- HfSeTe, two-dimensional structure, two layers, turned 180°, Te over Te: r2SCAN N(E) within ~0.2 eV of EF 0.140 states/eV per atom
- AlBNAs [#156]: mBJ me* 0.28 mₑ